Calculated properties

Ru2PtNi [P3m1]
functional: r²SCAN
density of electronic states g(E) within roughly 0.2 eV on either side of the Fermi level: 1.244 states/eV per atom

C16 NiZr2 [I4/mcm, tetragonal], -1.5% uniaxial strain along [100]
functional: EAM (force field)
E_strain: 0.549 meV per atom
axial stress under uniaxial loading (tensile positive): -0.644 GPa